Computed values

At the transition-state theory on ωB97M-V//r²SCAN+rVV10 level, isopropoxodimethylaluminium adsorbed on a full inhibitor layer of (dimethylamino)trimethylsilane (bound by SiMe3(NMe2) + H* → SiC3H9* + C2H7N; 2.8 per nm²) on a-SiO<sub>2</sub> with an OH site density of 4.1 sites/nm² (1.45 nm² surface unit cell, gas-phase pressure of 10 Pa) (remark: not checked against measurements; one patch of a glass that a learned potential made; the slab has a lower form; with estimated vibrations) shows a log10 of the equilibrium fractional coverage by the intact molecule at 250 °C, ignoring reactions of -7.1. According to transition-state theory on r²SCAN+rVV10, MoOF4 adsorbed on bare tungsten(110) (1.13 nm² surface unit cell, gas-phase pressure of 10 Pa) (remark: the adsorbed molecule has a nearly broken bond) has a log10 of the equilibrium fractional coverage by the intact molecule at 250 °C, ignoring reactions of 0.0. At the transition-state theory on optB88-vdW//r²SCAN+rVV10 level, HfCl4 adsorbed on bare amorphous Al2O3 (1.11 nm² cell, gas at 10 Pa) (remark: not checked against measurements; one patch of a glass that a learned potential made) shows a log10 of the equilibrium fractional coverage by the intact molecule at 250 °C, ignoring reactions of 0.0. At the transition-state theory on rev-vdW-DF2//r²SCAN+rVV10 level, tricarbonyl(trimethylenemethane)ruthenium adsorbed on a full inhibitor layer of acetylacetone (enol) (bound by Hacac → C5H7O2* + ½ H2; 3.3 per nm²) on bare molybdenum(110) (1.54 nm² surface unit cell, gas-phase pressure of 10 Pa) (remark: not checked against measurements; with estimated vibrations) shows a log10 of the equilibrium fractional coverage by the intact molecule at 250 °C, ignoring reactions of -10.2. According to transition-state theory on rev-vdW-DF2//r²SCAN+rVV10, bis(diethylamino)silane adsorbed on a full inhibitor layer of (dimethylamino)trimethylsilane (bound by SiMe3(NMe2) → SiC5H14N* + ½ H2; 1.9 per nm²), less one molecule per cell, on bare Ru(0001) (1.57 nm² cell, gas at 10 Pa) (remark: not checked against measurements; the inhibitors move aside, over an unknown barrier; with estimated vibrations) has a log10 of the equilibrium fractional coverage by the intact molecule at 250 °C, ignoring reactions of 0.0. At the transition-state theory on r²SCAN+rVV10 level, MoOF4 adsorbed on Si(100)-(2×1), with one H on each dimer atom (1.18 nm² cell, gas at 10 Pa) (remark: not checked against measurements; an electron probably moves on adsorption) shows a log10 of the equilibrium fractional coverage by the intact molecule at 250 °C, ignoring reactions of -8.3. At the transition-state theory on optB88-vdW//r²SCAN+rVV10 level, MoOF4 adsorbed on bare Cu(111) (0.88 nm² cell, gas at 10 Pa) (remark: not checked against measurements) shows a log10 of the equilibrium fractional coverage by the intact molecule at 250 °C, ignoring reactions of -5.8. According to transition-state theory on rev-vdW-DF2//r²SCAN+rVV10, WCl5 adsorbed on a full inhibitor layer of acetylacetone (enol) (bound by Hacac + NH2* → C5H7O2* + NH3; 3.4 per nm²) on amorphous Si<sub>3</sub>N<sub>4</sub> film surface with NH<sub>2</sub> and NH site densities of 4.3 and 4.3 nm⁻², respectively (1.16 nm² surface unit cell, gas-phase pressure of 10 Pa) (remark: not checked against measurements; one patch of a glass that a learned potential made; the slab has a lower form; with estimated vibrations) has a log10 of the equilibrium fractional coverage by the intact molecule at 400 °C, ignoring reactions of -3.3. At the transition-state theory on r²SCAN+rVV10 level, MoO2Cl2 adsorbed on a full inhibitor layer of 3-hexyne (bound by hexyne + H* → C6H11*; 2.7 per nm²) on amorphous TiO2 with 4.1 OH per nm² (1.46 nm² cell, gas at 10 Pa) (remark: not checked against measurements; one patch of a glass that a learned potential made; with estimated vibrations) shows a log10 of the equilibrium fractional coverage by the intact molecule at 400 °C, ignoring reactions of -7.7. According to transition-state theory on r²SCAN+rVV10, methoxo(methyl)bis(methylcyclopentadienyl)hafnium adsorbed on a full inhibitor layer of aniline (bound by aniline + OH* → C6H6N* + H2O; 4.2 per nm²), less one molecule per cell, on a-HfO<sub>2</sub> with an OH site density of 6.7 sites/nm² (1.19 nm² surface unit cell, gas-phase pressure of 10 Pa) (remark: not checked against measurements; one patch of a glass that a learned potential made; with estimated vibrations) has a log10 of the equilibrium fractional coverage by the intact molecule at 250 °C, ignoring reactions of -7.0. At the transition-state theory on optB88-vdW//r²SCAN+rVV10 level, tetrakis(dimethylamido)hafnium adsorbed on a full inhibitor layer of 3-hexyne (bound by hexyne → C6H9* + ½ H2; 3.0 per nm²) on bare platinum(111) (1.67 nm² surface unit cell, gas-phase pressure of 10 Pa) (remark: not checked against measurements; with estimated vibrations) shows a log10 of the equilibrium fractional coverage by the intact molecule at 250 °C, ignoring reactions of -6.9. At the transition-state theory on optB88-vdW//r²SCAN+rVV10 level, MoO2Br2 adsorbed on Mo native oxide, modeled as a-MoO<sub>3</sub> with 4.1 OH/nm² (1.46 nm² surface unit cell, gas-phase pressure of 10 Pa) (remark: not checked against measurements; one patch of a glass that a learned potential made) shows a log10 of the equilibrium fractional coverage by the intact molecule at 250 °C, ignoring reactions of -5.1. At the transition-state theory on r²SCAN+rVV10 level, MoO2Cl2 adsorbed on a full inhibitor layer of ethanol (bound by EtOH → C2H5O* + ½ H2; 5.4 per nm²), less one molecule per cell, on bare cobalt(0001) (1.47 nm² surface unit cell, gas-phase pressure of 10 Pa) (remark: not checked against measurements; the reference layer relaxed to a lower form; with estimated vibrations) shows a log10 of the equilibrium fractional coverage by the intact molecule at 400 °C, ignoring reactions of 0.0. According to transition-state theory on r²SCAN+rVV10, MoCl5 adsorbed on a full inhibitor layer of bis(dimethylamino)dimethylsilane (bound by SiMe2(NMe2)2 → SiC4H12N* + C2H6N*; 1.1 per nm²) on TiN(100) (clean surface) (1.78 nm² surface unit cell, gas-phase pressure of 10 Pa) (remark: not checked against measurements; with estimated vibrations) has a log10 of the equilibrium fractional coverage by the intact molecule at 400 °C, ignoring reactions of 0.0. According to transition-state theory on rev-vdW-DF2//r²SCAN+rVV10, tetrakis(dimethylamido)hafnium adsorbed on a full inhibitor layer of (dimethylamino)trimethylsilane (bound by SiMe3(NMe2) + H* → SiC3H9* + C2H7N; 3.9 per nm²) on amorphous Ta2O5 with 4.7 OH per nm² (1.27 nm² cell, gas at 10 Pa) (remark: not checked against measurements; one patch of a glass that a learned potential made; the slab has a lower form; with estimated vibrations) has a log10 of the equilibrium fractional coverage by the intact molecule at 250 °C, ignoring reactions of -10.2.